Simulation summary

## LiMg2AlV4O8 (C222)
r2SCAN+U, without spin-orbit coupling, at 300 K results
density-of-states mass of the electrons: 0.29 mₑ
density-of-states mass of the holes: 3.40 mₑ